Simulation summary

formula & space group & method & largest spin moment on one atom [μB] \\
\hline
MnZnBr$_4$ & P2/m, #10 & DFT (LDA) & 4.255 \\